First-principles data

CaZr₂Pt₂ in I4/mmm, no. 139 by r2SCAN meta-GGA => shear modulus 37.5 GPa, Young's modulus 101 GPa, Poisson ratio 0.35, density 8.82 g/cm³, hydrostatic bulk modulus 114 GPa, universal anisotropy index 0.38
MgMn₄O₈ in R3̄m, no. 166 by r2SCAN+U => shear modulus 68.8 GPa, Young's modulus 170 GPa, Poisson ratio 0.23, density 4.24 g/cm³, hydrostatic bulk modulus 96.9 GPa, universal anisotropy index 1.0
ScTaNi₂Sn₂ in R3m, no. 160 by r2SCAN meta-GGA => shear modulus 81.3 GPa, Young's modulus 202 GPa, Poisson ratio 0.25, density 8.84 g/cm³, hydrostatic bulk modulus 132 GPa, universal anisotropy index 0.02
Y₂ScAuC in P4/mmm, no. 123 by r2SCAN meta-GGA => shear modulus 52.4 GPa, Young's modulus 132 GPa, Poisson ratio 0.26, density 6.81 g/cm³, hydrostatic bulk modulus 92.7 GPa, universal anisotropy index 0.15
BaSrZnIn in F4̄3m, no. 216 by r2SCAN meta-GGA => shear modulus 15.3 GPa, Young's modulus 38.4 GPa, Poisson ratio 0.26, density 4.90 g/cm³, hydrostatic bulk modulus 26.2 GPa, universal anisotropy index 1.0
La₃FeC₄ in C2/m, no. 12 by r2SCAN meta-GGA => shear modulus 35.0 GPa, Young's modulus 92.8 GPa, Poisson ratio 0.33, density 6.25 g/cm³, hydrostatic bulk modulus 85.9 GPa, universal anisotropy index 3.4
YScAs₂ in R3̄m, no. 166 by r2SCAN meta-GGA => shear modulus 58.3 GPa, Young's modulus 143 GPa, Poisson ratio 0.22, density 5.22 g/cm³, hydrostatic bulk modulus 86.1 GPa, universal anisotropy index 0.38
AgCoPO₄ in I4̄, no. 82 by r2SCAN+U => shear modulus 14.6 GPa, Young's modulus 41.3 GPa, Poisson ratio 0.41, density 4.33 g/cm³, hydrostatic bulk modulus 77.1 GPa, universal anisotropy index 0.82